r2SCAN predicts that the potassium cerium silver sulfide K₂CeAg₂S₄ (#12) has a mean Ag–neighbor distance (4 nearest neighbors) of 2.590 Å.

r2SCAN gives CuAgGeS3 (P1) a mean Ag–neighbor distance (4 nearest neighbors) of 2.538 Å.